Computed values

| formula | space group | functional | twice the first moment of the Eliashberg function α²F(ω) [meV²] | α²F-weighted log-average phonon energy from r2SCAN, including any correction for SOC [meV] |
|---|---|---|---|---|
| Ta₃Te₂ | I4/mmm, #139 | Eliashberg theory (on r2SCAN's linear response, with PBEsol's spin-orbit correction) | 102.6 | 11.8 |
| PtSbSe | P2₁3, #198 | Eliashberg theory (on r2SCAN's linear response, with PBEsol's spin-orbit correction) | 123 | 12.6 |
| La₂Sn₅ | Cmmm, #65 | Eliashberg theory (on r2SCAN's linear response, with PBEsol's spin-orbit correction) | 45.4 | 7.7 |
| NbVW₂ | Immm, #71 | Eliashberg theory (on r2SCAN's linear response, with PBEsol's spin-orbit correction) | 232 | 19.1 |